chalcopyrite CuTlSe₂, -2.25% biaxial strain in (110), no Poisson relaxation by PET-OMAD-S (machine-learned potential) → energy difference ΔE with respect to the unstrained lattice 10.51 meV per atom, mean biaxial stress (tension positive) -3.139 GPa